Computed values

HSE06 hybrid DFT predicts that C on Ga's site with added H near the interface of Al2O3 on cation-terminated In0.5Ga0.5As(001) (d = 2.9 Å into In0.5Ga0.5As, measured from interface 1 (Al2O3 on the upper, cation-terminated (001) face of In0.5Ga0.5As)) (remark: one site in one model; one charge is only metastable; includes a wider rearrangement of the stack; the defect moves or rebonds away from this site; this method missed its lab check) has a +1/0 trap level above the In0.5Ga0.5As valence band edge of -0.44 eV, a 0/-1 trap level above the In0.5Ga0.5As valence band edge of 1.95 eV and a 0/-2 trap level above the In0.5Ga0.5As valence band edge of 1.32 eV.